First-principles data

## PtZrGe in P63mc
SCAN results
DOS near E_F (about ±0.2 eV): 0.240 states/eV per atom

## KCsAsF6 in P3m1
DFT (LDA) results
remark: doubtful: it relaxed to a cell whose proportions differ from the given one's by over 8%
DOS near E_F (about ±0.2 eV): 0.480 states/eV per atom